First-principles data

With r²SCAN, we obtain for tetragonal Ag2 In1 Y3 (110) (space group No. 123) (10.2 Å film) an average DOS within approximately ±0.2 eV of the Fermi level of 0.798 states/eV per atom.
With r²SCAN, we obtain for a neutral Ru-site vacancy (V(Ru)) (next to 6 Hf and 2 Nb) in orthorhombic Hf5 Nb1 Ru6 (space group No. 71) (24-atom cell) an average DOS within approximately ±0.4 eV of the Fermi level of 0.309 states/eV per atom.
Calculations on Sr-site K (K(Sr)) in cubic Au4 In1 Sr1 (space group No. 216) (25% K) with SCAN yield an average DOS within approximately ±0.4 eV of the Fermi level of 0.485 states/eV per atom.
Calculations on monoclinic Ag4 Pd1 Sn1 (space group No. 12) with SevenNet-0 (machine-learned potential) yield an enthalpy of formation of -0.11 eV per atom.
Calculations on O-site P (P(O)) in cubic Cu3 O4 Y1 (space group No. 223) (1 in 16) with r²SCAN yield an average DOS within approximately ±0.4 eV of the Fermi level of 0.380 states/eV per atom.
Calculations on Zr-site Hf (Hf(Zr)) in trigonal C1 N2 Nb2 Zr1 (space group No. 164) (1 in 4) with r²SCAN yield a lattice parameter a of 3.176 Å, a cell parameter along the c axis of 7.780 Å, an average distance from the dopant site to its 6 nearest neighbors of 2.221 Å and a ΔV/V (per-atom volumes) of -0.234 %.
Calculations on tetragonal Ir1 Mg1 Zn2 (100) (space group No. 139) (3.8 Å film) with MACE-MPA-0 (machine-learned potential) yield a surface energy per unit area of 0.96 J/m^2.
With MS-PBEl, we obtain for tetragonal Pt1 Rh2 Sn1 (space group No. 123) an average DOS within approximately ±0.4 eV of the Fermi level of 0.716 states/eV per atom.
Calculations on a neutral Hf-site vacancy (V(Hf)) (site 2 of 2) in monoclinic Al1 Ga2 Hf3 Ni1 Rh2 (space group No. 8) (27-atom cell) with GGA-PBEsol yield an average DOS within approximately ±0.4 eV of the Fermi level of 0.580 states/eV per atom.
With GGA-PBEsol, we obtain for tetragonal As1 Ba1 Ca1 F1 (space group No. 129) an enthalpy of formation of -2.11 eV per atom.
With WC, we obtain for orthorhombic Cr1 Hf2 N3 (space group No. 71) an average DOS within approximately ±0.2 eV of the Fermi level of 0.299 states/eV per atom, a DOS spin polarization near E_F of -24.42 % and a highest spin magnetic moment among all atomic sites of 2.279 μ_B.
Calculations on Co2Pt3Ni (space group P4/mmm) with SevenNet-l3i5 (machine-learned potential) yield a G_VRH of 90.85 GPa, a Hill-averaged Young's modulus of 240.4 GPa, a C11 of 390.8 GPa, a C12 of 126.8 GPa, a C13 of 178.1 GPa and a C33 of 293.5 GPa.